Simulation summary

RbGeBrF2 (P21/m) by r2SCAN+rVV10 -> electron density of states mass 3.8 m_e, effective density of conduction states at 300 K 1.9e+20 per cm³, distance to the next conduction band 0.00 eV, hole mass 2.0 m_e, hole density of states mass 7.2 m_e, effective density of valence states at 300 K 4.8e+20 per cm³
Co3NiF8 (P1) by r2SCAN+U -> electron density of states mass 30 m_e, effective density of conduction states at 300 K 4e+21 per cm³, distance to the next conduction band of its spin 0.03 eV, hole density of states mass 22 m_e, effective density of valence states at 300 K 2.6e+21 per cm³, distance to the next valence band of its spin 0.02 eV
Ca4SbAsBr2 (P2/m) by r2SCAN+rVV10 -> electron density of states mass 0.78 m_e, effective density of conduction states at 300 K 1.7e+19 per cm³, distance to the next conduction band 0.01 eV, hole mass 0.79 m_e, hole density of states mass 1.4 m_e, effective density of valence states at 300 K 3.9e+19 per cm³
SnF4 (Cmmm) by r2SCAN+rVV10 -> electron density of states mass 0.53 m_e, effective density of conduction states at 300 K 9.8e+18 per cm³, distance to the next conduction band 4.28 eV, hole mass 4.0 m_e, hole density of states mass 13 m_e, effective density of valence states at 300 K 1.1e+21 per cm³